Calculated properties

Task: estimate the r²SCAN+rVV10 result for the reaction Si-O + H2O → Si-OH + H-O of one molecule with one Si-O bond in P-doped silica glass (PSG, atomic P/Si = 1/8, Si32P4O74 supercell) (at one 1.65 Å bond picked for a low product, with the attacked Si bonded to 4 O, and the leaving O to 1 P and 1 Si at an angle of 130° to the bond) (remark: the glass is a bond-switching model).
Answer: ZPVE contribution to the reactant-complex energy (w.r.t. the infinitely separated molecule and glass) 0.10 eV and ΔE_ZPE for the reaction (starting from the free gas and the empty glass) 0.12 eV

Q: What does PBE0-D3(BJ) give for the gas-phase reaction Ge(NMe2)(OiPr)3 → Ge(NMe2)(OiPr)2 + OiPr?
A: The interatomic distance from germanium to the oxygen atom of the leaving ligand in the reactant is 1.761 Å, the summed Wiberg-Mayer bond order to the departing ligand is 0.76, the relaxed force constant of the dissociating bond is 385 N/m, the Q_Bader(L), L = leaving ligand, reactant geometry is -0.64 e and the electronic bond dissociation energy without fragment relaxation is 404 kJ/mol.

Q: What does ωB97X-D3(BJ) give for gaseous MgCp (name: (cyclopentadienyl)magnesium)?
A: The zero-point energy E_ZP is 2.290 eV.

Q: What does r²SCAN-D4/SMD//B3LYP-D4 give for the wet-etch step in which aqueous OH⁻ breaks the Ge-Si bond of the SiGe cluster model Ge(SiH3)(OH)2-SiH3 (3 further explicit waters, etchant at 1 mol/L, associative path) (remark: this method missed its lab check)?
A: The Gibbs free energy of the reactant complex relative to the separated reactants at 25 °C is 1.7 kJ/mol, the Gibbs free energy of the first transition state (Ge-O bond formation and H transfer) relative to the separated reactants at 25 °C is 27.8 kJ/mol, the ΔG for forming the first intermediate, an adduct, from the separate reactants at 25 °C is 22.1 kJ/mol, the Gibbs energy at 25 °C of the second transition state, where the germanium–silicon bond breaks, referenced to infinitely separated reactants is 71.3 kJ/mol, the Gibbs free energy of the second intermediate (bond cleaved, new group on the central atom) relative to the separated reactants at 25 °C is 66.4 kJ/mol and the ΔG‡ for H transfer via TS3 measured from the separated reactants at 25 °C is 62.9 kJ/mol.

Q: What does r²SCAN-D4//ωB97X-D3(BJ) give for gaseous Ta(O)H2⁻ (singlet, anion of: dihydridooxotantalum) (remark: a ground state's spin is unsure)?
A: The singlet–triplet splitting ΔE_ST (triplet minus singlet, no ZPE) is 0.03 eV.

Task: estimate the PBEsol on r²SCAN geometries result for an added Li atom in a-TiN (relaxed from the largest voids, mean over sites) (remark: the same calculation in r2SCAN missed its lab check; a learned potential made the glass; other atoms move most in some hops; the glass settled further at some sites; some hops end in hardly any well; single hops understate the barrier to diffusion).
Answer: minimum single-hop barrier 1.06 eV and insertion energy at the transition state of the easiest hop, with respect to bulk Li 0.37 eV

Q: What does r²SCAN give for Ge-substituted HfO2 (monoclinic, P21/c) with a Ge cation fraction of 18.8% (stress-free, one quasi-random Hf26Ge6O64 cell) (remark: the monoclinic phase is strongly distorted)?
A: The average clamped static dielectric constant is 18.0, the minimum principal static dielectric constant (clamped, constant strain) is 15.0, the intermediate principal value of the clamped static dielectric tensor is 18.5 and the highest principal static k value at fixed strain is 20.3.

Q: What does rev-vdW-DF2 give for the reaction 6 Al(CH3CH(CH2)CH3)3(g) + Ru(CO)4(g) → RuAl6(s) + 9 CH3CH(CH3)CH3(g) + 9 CH3C(CH2)CH3(g) + 4 CO(g) (remark: this method missed its lab check, putting depositions too far uphill)?
A: The ZPE-uncorrected reaction energy (electronic energies only) is -0.38 eV, the free energy change of the reaction at 200 °C, 1 bar of each gas is -11.54 eV, the free energy change of the reaction at 300 °C, 1 bar of each gas is -13.72 eV and the free energy change of the reaction at 400 °C, 1 bar of each gas is -15.86 eV.

Q: What does GGA-PBEsol give for the 12-formula-unit anatase TiO2 cell containing 1 Ba_Ti and 1 oxygen vacancy (V_O) (lowest arrangement found, stress-free, space group P1) (remark: not checked against measurements; the anatase cell is partly reconstructed)?
A: The minimum Γ-point optical phonon wavenumber (35-atom cell, without LO/TO splitting) is 45 1/cm and the highest zone-centre optical phonon frequency in the 35-atom cell without LO-TO splitting is 907 1/cm.

Task: estimate the HISS + transition-state theory with a kT/h prefactor result for V_O defect in the interface region of a-Al2O3 on a-InGa3Zn2O8 (1.7 Å into the amorphous InGa3Zn2O8 from interface 2, total charge +1, reaction: H in the O vacancy → the vacancy + H on a nearby anion) (remark: one path at one site in one model; an end point may not be fully relaxed; the path dips below its end; not checked against measurements).
Answer: log10(k_reverse [s⁻¹]) at 125 °C, incl. ZPE -5.5 and log10(k_reverse [s⁻¹]) at 400 °C, incl. ZPE 2.2

Task: estimate the rev-vdW-DF2 result for fluorine adatom on iodine-precovered molybdenum (110) (6.2 × 10¹⁴ I atoms/cm²) (1.12 nm² cell) (remark: this method missed its lab check on clean surfaces).
Answer: adsorption energy E_ads (negative = bound) -4.89 eV and ΔE_ads relative to the clean surface (positive = weaker adsorption) 0.29 eV

Task: estimate the ωB97M-V//ωB97X-D3(BJ) result for gaseous triazole (name: 1,2,4-triazole).
Answer: IE_v 10.29 eV and adiabatic ionisation potential (AIP) 9.83 eV